Computed values

r2SCAN on r2SCAN+rVV10 geometries gives a Cl atom (bonded to B; one of 3 alike) of intact adsorbed BCl3 on dried amorphous SiO2, with strained, exposed Si and 1.4 free OH per nm² (coverage 0.69 per nm²) (remark: one small patch, and a learned potential made the glass; the surface is metastable, as it has a lower form; at best metastable, as a reacted form is lower) a net Bader charge of the chlorine atom in the ground state of -0.71 e, a QTAIM charge of Cl in the presence of the core hole, including the hole's charge of 0.04 e, a number of electrons gained by the adsorbate on core-hole formation from Bader analysis, which overestimates the charge transfer of 0.09 and a spread of the Cl 2p3/2 initial-state shifts across like atoms (highest minus lowest) of 0.28 eV.

HSE06 ΔSCF on r2SCAN+rVV10 geometries gives an O atom (bonded to C and Ni; one of 2 alike) of gaseous bis(1-dimethylamino-2-methyl-2-propoxo)nickel (Ni(dmamp)2) (isolated molecule) (remark: its lab check passed, but lacked some of these elements) an O 1s ionization potential (IP, relative to vacuum, aligned to one experimental line) of 534.95 eV and a ΔEB(O 1s) relative to O bound to 2 H in H2O(g) of -4.95 eV.

scalar-relativistic PBE0 gives a free pair of neutral nickel and osmium atoms (lowest electronic state found, head-on collision, by centre-of-mass energy) (remark: not checked against measurements) an apsis of the collision at 300 eV of 0.857 angstrom, an apsis of the collision at 1000 eV of 0.649 angstrom and an apsis of the collision at 3000 eV of 0.4753 angstrom.

harmonic transition-state theory on rev-vdW-DF2 gives the elementary step IrH(CO)2* + * → IrH(CO)* + CO* on Ir(111) (remark: this method missed its lab check on barriers) a decadic logarithm of the forward rate coefficient in s⁻¹ at 200 °C of 9.9, a decadic logarithm of the forward rate coefficient in s⁻¹ at 300 °C of 10.4, a decadic logarithm of the forward rate coefficient in s⁻¹ at 400 °C of 10.7 and a log₁₀(k_−1/s⁻¹), reverse step, per site with θ = 1 for each reacting adsorbate, T = 300 °C of 9.2.

DD-PBE0 gives F_O in a-InGaZnO4 (cooling rate 3 K/ps) (at an O site originally bonded to Zn at 2.02 Å, In at 2.07 Å, Zn at 2.10 Å, In at 2.12 Å, Fermi level at the conduction band minimum, against ½F2 and ½O2) (remark: a learned potential made the glass; not checked against measurements; one site in one model) a ΔEf (charge +1) of -0.57 eV.

DFT-HSE06 gives polar orthorhombic (Pca21) Hf0.5Zr0.5O2 with Sc on 12.5% of the cation sites and compensating vacancies on 3.12% of the O sites (stress-free, one quasi-random Hf14Zr14Sc4O62 cell, single domain, axis 1 the long one and 3 along the polarization as counted from fluorite) (remark: not checked against measurements; functionals disagree widely) a d33 of -0.1 pm/V and a film piezoelectric modulus d33,f under substrate clamping, along c of -1.09 pm/V.

CCSD(T)//ωB97X-D3(BJ) gives gaseous RhF2(NH2) (name: amidodifluororhodium) (remark: not checked against measurements) a first VDE of the corresponding monoanion of 3.11 eV.

r2SCAN-D4/SMD//B3LYP-D4 gives the aqueous cleavage of the Si-O bond of SiF-O at a corner of the cage Si4O6, whose other corners bear H (a cluster model of SiO2) by H3PO4 (3 further explicit waters, etchant at 1 mol/L, associative path) (remark: this method missed its lab check) a Gibbs free energy of the fourth transition state (Si-O bond cleavage) relative to the separated reactants at 25 °C of 19.5 kJ/mol and a relative Gibbs energy of the post-reaction complex (25 °C, separated reactants as zero) of -71.9 kJ/mol.

HSE06 on r2SCAN geometries predicts that a Ga atom (bonded to 5 O; 3.58 Å from the defect) at an O vacancy holding one H (charge -1; as H on metal; the missing O was bonded to 3 In; nearest metals In at 1.9 Å, In at 2.2 Å, In at 2.4 Å, In at 2.5 Å and Ga at 3.6 Å) in amorphous In-Ga-Zn-O (In:Ga:Zn = 5:1:6) (remark: such values missed their lab check; a learned potential made the glass; it may ionize in a larger cell; metals trap two of the electrons, and in HSE06 such forms are almost never as stable as charge +1; includes a lasting rearrangement of the glass) has a gallium-71 quadrupolar coupling C_Q of -26.3 MHz.

CCSD(T)//ωB97X-D3(BJ) predicts that gaseous CoCl (name: cobalt monochloride) (remark: not checked against measurements; spin-contaminated) has a first adiabatic ionization energy of 8.55 eV, an E(neutral) − E(anion) with both at the neutral equilibrium geometry of 1.53 eV, an AEA of 1.58 eV and a first VDE of the corresponding monoanion of 1.88 eV.

PBEsol ΔSCF on r2SCAN+rVV10 geometries gives a Co atom (bonded to 7 C, and to Cu of the surface) of intact adsorbed CoCp(CO)2 on pristine copper (111) substrate (coverage 1.14 per nm²) (remark: not checked against measurements; less sure for a transition metal in a compound) a core-level Co 2p3/2 binding-energy shift (relative to Co bonded to 7 C in gaseous CoCp(CO)2, after adding the adsorbate-free surface's work function) of -2.34 eV.

DFT-r2SCAN predicts that Al5Br2La4 in Cmmm, no. 65 (r2SCAN structure, axes c < a < b) has a Sharvin conductance per unit area through the (111) plane of 0.188 ×10¹⁵ S/m².

r2SCAN+rVV10 predicts that HF-dosed fluorinated α-Al2O3(0001), 15.3 bridging F/nm² before dosing and 1.5 HF/nm² adsorbed (1.37 nm² cell) (remark: a rebuilt layer, which a real surface needn't reach; from a provisional projection) has a mean ICOHP of the intact back bonds to F, O before the modification (lifted surface Al bonded to 1 F of the added atoms) of -5.36 eV and a mean ICOHP of the intact back bonds to F, O after the modification (lifted surface Al bonded to 1 F of the added atoms) of -5.24 eV.

PBE0-D3(BJ) gives the gas-phase reaction ZnCl2 + NH3 → ZnCl(NH2) + HCl (remark: not checked against measurements) an enthalpy of reaction at 298 K of 104.2 kJ/mol and a reaction entropy at 298 K and 1 bar of 15 J/(mol K).

unimolecular rate theory on ωB97M-V//PBE0-D3(BJ) predicts that gaseous MoCp(CO)2(NO) (10 Pa in 100 Pa of N2) (remark: this method missed its lab check on main-group rates; a ground state's spin is unsure) has an upper bound on the total one-step unimolecular decomposition rate constant, as log10(k/s⁻¹), at 100 °C of -9.8, an upper bound on the total one-step unimolecular decomposition rate constant, as log10(k/s⁻¹), at 200 °C of -3.8, an upper bound on the total one-step unimolecular decomposition rate constant, as log10(k/s⁻¹), at 300 °C of 0.0, an upper bound on the total one-step unimolecular decomposition rate constant, as log10(k/s⁻¹), at 400 °C of 2.7 and a temperature at which the upper bound on the total single-step unimolecular decomposition rate constant reaches 0.01 s⁻¹ of 245 °C.

DFT (LDA) predicts that wurtzite AlN alloyed with In at 16.7% of the cation sites ((0001) film at -1% biaxial strain, one quasi-random Al40In8N48 cell) (remark: the same calculation in r2SCAN+rVV10 missed its lab check) has a thickness-mode electromechanical coupling coefficient kt² of 4.7 %.

PBEsol ΔSCF on r2SCAN+rVV10 geometries gives a C atom (in C5H9O2; bonded to H and 2 C) of reacted acetylacetone (enol) (turned into C5H9O2 (with H from the slab, on Si)) on (2×1)-reconstructed Si(100) surface with each dimer atom capped by one H (coverage 0.85 per nm²) (remark: not checked against measurements; other products may be lower) a C 1s XPS chemical shift vs. C bonded to H and 2 C in the free acetylacetone (Hacac) molecule of -1.83 eV.

DFT-PBEsol predicts that polar orthorhombic (Pca21) HfO2 with Lu on 12.5% of the cation sites and compensating vacancies on 3.12% of the O sites (stress-free, one quasi-random Hf28Lu4O62 cell) (remark: not checked against measurements) has a cell length a of 5.228 angstrom, a lattice constant b of 5.045 angstrom and a cell parameter c of 5.092 angstrom.

ωB97M-V/SMD//B3LYP-D4 gives Si–C bond cleavage by aqueous HF2⁻ in the low-k organosilicate cluster model SiF3-CH3 (6 further explicit waters, etchant at 1 mol/L, associative path) (remark: this method missed its lab check) a Gibbs free energy barrier at 25 °C (largest rise from the reactants or any preceding minimum) of 112.5 kJ/mol, a decadic logarithm of the Eyring–Polanyi rate per bond in s⁻¹ at 25 °C with etchant at 1 mol dm⁻³ of -6.9 and a common logarithm of the per-bond second-order rate constant k2 in L mol⁻¹ s⁻¹ (Eyring theory, 25 °C, infinite dilution) of -6.9.

RPBE on rescaled rev-vdW-DF2 geometries gives substitutional Ag on one Si site 3.1 Å below the Si-terminated C54-TiSi2(111) surface (axes a < b < c) (remark: the same calculation in rev-vdW-DF2 missed its lab check on pure metals; the clean surface is partly reconstructed) an Ag-for-Si substitution energy vs. solid silver and silicon of 1.73 eV and a ΔE_seg (this site minus the equivalent site at 4.4 Å depth) of -0.22 eV.

optB88-vdW//rev-vdW-DF2 gives the reaction Al(CH3)3F* + MoOF3* → Al(CH3)2F* + MoO(CH3)F3* on Mo(110) (remark: the same calculation in rev-vdW-DF2 missed its lab check; a lower minimum lies just before the saddle; only an estimate, as no saddle converged; further bonds break past the saddle) an activation energy relative to the separately adsorbed reactants of 0.49 eV.

ωB97M-V//PBE0-D3(BJ) gives the gas-phase reaction [MgBr2]2 → 2 MgBr2 (remark: not checked against measurements) a ΔH_diss at 298 K of 155.4 kJ/mol, a Gibbs free energy of reaction at 298 K and 1 bar of 113 kJ/mol, a Gibbs free energy of reaction at 500 K and 1 bar of 83 kJ/mol and a Gibbs free energy of reaction at 700 K and 1 bar of 52 kJ/mol.

optB88-vdW//rev-vdW-DF2 gives the surface reaction cyclo[C(CH2CH3)(O)CHCCHCHCH](a) → CH3CH2C(O)CHCCHCHCH(a) on the Ru(0001) facet (remark: not checked against measurements) a reaction energy with each species adsorbed separately of -0.56 eV.

DFT (LDA) gives the Sr5Ti4O13 member of the Ruddlesden-Popper homologous series ((001) film at +1% biaxial strain, space group Cmc21, the ideal Ruddlesden-Popper cell's axes a ≤ b) (remark: not checked against measurements; functionals disagree on how polar it is; the cell is polar, so this may be a frozen ferroelectric's response; its symmetry isn't settled) an ionic polarisation using formal charges of 5.9 μC/cm².